Computed values

orthorhombic IrAgRu₁₀Mo₂W₂ (space group Imm2)
functional: SevenNet-0 (machine-learned potential)
formation energy from the elements: -0.1 eV per atom